Simulation summary

With HSE06, we obtain for KBiO3 in P-31c a ΔH_f of -1.10 eV/atom.
Calculations on InCdO2 in R-3m, no. 166 with r²SCAN yield a ΔH_f of -1.28 eV/atom.
With HSE06+D3, we obtain for AgCu2SbS4 in I-4 a ΔH_f of -0.23 eV/atom.
Calculations on In8Ir16Ca15 in Pmm2, no. 25 (nonmagnetic calculation) with r²SCAN yield a ΔH_f of -0.47 eV/atom.
Calculations on SrCaB10C4N4H6 in Cm, no. 8 with r²SCAN yield a ΔH_f of -0.62 eV/atom.
With r2SCAN+rVV10, we obtain for Be3ZnCd4S8 in P1, no. 1 a ΔH_f of -0.95 eV/atom.
With r²SCAN, we obtain for HfIn7Ge7BO28 in P1, no. 1 (nonmagnetic calculation) a ΔH_f of -1.97 eV/atom.
With r²SCAN, we obtain for KSn2Ge3 in R-3m a ΔH_f of -0.03 eV/atom.
With r²SCAN, we obtain for Sn2Sc8BaTe8 in Cmcm, no. 63 a ΔH_f of -1.30 eV/atom.
With r2SCAN+rVV10, we obtain for Sn4Sc4Ba5NaRb in I4mm, no. 107 a ΔH_f of -0.54 eV/atom.
Calculations on ZnAg2F4 in Fd-3m, no. 227 with r²SCAN yield a ΔH_f of -1.70 eV/atom.
With r²SCAN, we obtain for ScMg6AgS8 in Fm-3m, no. 225 a ΔH_f of -1.59 eV/atom.
With PBEsol, we obtain for Pd11Se10 in P4/mmm, no. 123 a ΔH_f of -0.31 eV/atom.
Calculations on ordered CsTe0.75Se0.25 in Cmmm, no. 65 with r2SCAN+rVV10 yield a ΔH_f of -1.09 eV/atom.
Calculations on Ti2Sr3BaO8 in Amm2, no. 38 with HSE06 yield a ΔH_f of -3.13 eV/atom.
Calculations on NbHf4C4N in Cm, no. 8 with PBEsol yield a ΔH_f of -1.13 eV/atom.
Calculations on Pd6DyNaO8 in Pm-3, no. 200 with r²SCAN yield a ΔH_f of -1.29 eV/atom.
With r²SCAN, we obtain for Ga3Ni2 in P3m1, no. 156 a ΔH_f of -0.37 eV/atom.
Calculations on Cd6W5V5Ti2 in Pmma, no. 51 with r²SCAN yield a ΔH_f of -0.03 eV/atom.
With PBEsol, we obtain for CuIrPr2 in P2_1/m, no. 11 a ΔH_f of -0.36 eV/atom.
Calculations on Pd5Fe2Tc in I4/mmm, no. 139 with r²SCAN yield a ΔH_f of 0.01 eV/atom.
Calculations on Zr26N27 in Fm-3m with r²SCAN yield a ΔH_f of -1.93 eV/atom.
Calculations on SrTe in F-43m with r²SCAN yield a ΔH_f of -1.72 eV/atom.
With r2SCAN+rVV10, we obtain for Sc3Ge2Te in Pmmn, no. 59 a ΔH_f of -1.06 eV/atom.